Calculations on HgCdSe2 [R3m] with optB88-vdW yield a calculated energy band gap of 0.00 eV.

Calculations on Ca2GeTe3 [P-3m1] with HSE06 hybrid DFT yield a calculated min. direct gap of 2.135 eV.